Computed values

According to RPBE, the Σ25(430)[001] symmetric tilt GB in fcc Ir (remark: not checked against measurements) has a work of separation of 3.78 J/m².
At the RPBE level, the Σ35 (513)[11-2] symmetric tilt grain boundary in rock-salt TiC (remark: not checked against measurements) shows a work of separation of 3.31 J/m².
At the HSE level, the rutile TiO₂ (302)[010] symmetric tilt grain boundary (remark: not checked against measurements; may depend on the cell's size; a lower structure may exist; the boundary is a wide layer) shows a work of separation of 1.27 J/m².
According to GGA-PBEsol, the Si-terminated fluorite CoSi₂(111)/C/Si-terminated fluorite CoSi₂(111) junction with 11.4 C atoms/nm² (listed from the bottom up, close-packed rows parallel, the two leads aligned) (remark: the same calculation in r2SCAN missed its lab check; an idealized interface; a lower structure may exist) has a work of separation (at the weakest cut) of 1.96 J/m².
According to GGA-PBEsol, the coincidence interface of Si-terminated CoSi2(111) with N-terminated wurtzite AlN(000-1) (matched at 9:13 surface cells, rotated by 13.9°, AlN strained by 0.7% and 0.7%) (remark: the same calculation in r2SCAN missed its lab check; an idealized interface) has a work of separation (each face keeping its interfacial atoms) of 3.56 J/m².
According to r²SCAN, the Σ9 (114)[1-10] symmetric tilt grain boundary in CsCl-type RuAl (remark: not checked against measurements) has a work of separation of 3.77 J/m².
According to r²SCAN, the Σ53 (720)[001] symmetric tilt grain boundary in fcc Al (remark: not checked against measurements; the work of separation may be too high) has a work of separation of 1.64 J/m².
At the GGA-PBEsol level, the Σ19(532)[-111] symmetric tilt GB in bcc Mo (remark: not checked against measurements) shows a work of separation of 4.95 J/m².